DFT results

## CsCl-type uranium monoarsenide
PBEsol+SOC results
density of states within about 0.4 eV of the Fermi level: 2.218 states/eV per atom
largest spin moment on one atom: 2.160 μB
largest orbital moment on one atom, in size: 1.803 μB
experimental value: UAs (phase not stated): ordered moment 1.89 μB (for U, 78 K, neutron diffraction)

## orthorhombic Sr$_2$IrAuIn$_4$ (Amm2)
r2SCAN+D3(BJ)+SOC results
density of states within about 0.4 eV of the Fermi level: 0.445 states/eV per atom

## Pt2CuAl3 (P-4m2), Pd substituting for Pt, 1 in 8
vdW-DF2 results
density of states within about 0.4 eV of the Fermi level: 0.418 states/eV per atom

## monoclinic AgCuNiSn (P2$_1$/m), neutral Sn vacancy, 32 atoms/cell
LDA results
density of states within about 0.4 eV of the Fermi level: 0.464 states/eV per atom

## Au4Ag3Bi (Pmma), neutral Au-on-Ag antisite (site 3 of 3), 32-atom cell
GGA-PBEsol results
remark: doubtful
density of states within about 0.4 eV of the Fermi level: 0.279 states/eV per atom

## Sn8Ge7Si (P1)
r2SCAN+SOC results
density of states within about 0.4 eV of the Fermi level: 0.097 states/eV per atom

## rhombohedral Sr$_3$Au$_2$ (R-3), Ga at the Au position, substituted fraction x = 1/12
HSE results
density of states within about 0.4 eV of the Fermi level: 0.602 states/eV per atom

## rhombohedral IrNi$_3$Si$_4$ (R3), Co at the Ni position, substituted fraction x = 1/12
HISS results
density of states within about 0.4 eV of the Fermi level: 0.171 states/eV per atom

## orthorhombic Ti$_6$CrMnIr$_4$ (Amm2)
r²SCAN results
density of states within about 0.4 eV of the Fermi level: 0.441 states/eV per atom
energy of mixing from Ti6CrMn5 and Ti6CrIr5 in the Cmmm structure: -83.34 meV/atom

## tetragonal YSc$_2$Pt$_9$ (P4/mmm), neutral Sc vacancy, 24 atoms/cell
TM results
density of states within about 0.4 eV of the Fermi level: 0.772 states/eV per atom

## rhombohedral Zr$_2$AuAl$_3$ (R-3m), neutral Au vacancy, 48 atoms/cell
r²SCAN results
density of states within about 0.4 eV of the Fermi level: 0.724 states/eV per atom

## orthorhombic RuNiAl$_{12}$ (Amm2), neutral Ru self-interstitial, 28 atoms/cell
LAK results
density of states within about 0.4 eV of the Fermi level: 0.348 states/eV per atom

## tetragonal MgLa$_2$Ni$_3$Sb$_4$ (P-4m2), neutral Mg-on-Sb antisite (site 3 of 3), 30 atoms/cell
r²SCAN results
density of states within about 0.4 eV of the Fermi level: 0.391 states/eV per atom

## orthorhombic TiWO$_5$ (Pmm2), Ga at the Ti position, dopant: Ga, 12.5%
GGA-PBEsol results
density of states within about 0.4 eV of the Fermi level: 0.231 states/eV per atom

## 1T-tantalum disulphide (P-3m1), La at the Ta position, substituted fraction x = 1/9
HSE06+D3(BJ) results
density of states within about 0.4 eV of the Fermi level: 0.323 states/eV per atom

## B2 osmium monosilicide, Ru at the Os position, substituted fraction x = 1/16
r²SCAN results
density of states within about 0.4 eV of the Fermi level: 0.126 states/eV per atom